Simulation summary

| Crystal | System | Theory | Remark | Ionization energy [eV] |
|---|---|---|---|---|
| ordered Sn0.5Ge0.5Se0.5Te0.5 | sheet, uniaxial ΔL/L_0 = -1.6% along the in-plane direction orthogonal to a shortest lattice vector | HSE06@PBE | doubtful | 3.96 |
| CdTeMoO6 | sheet, uniaxial ΔL/L_0 = +3% along the in-plane direction orthogonal to a shortest lattice vector | r2SCAN+rVV10 | - | 8.32 |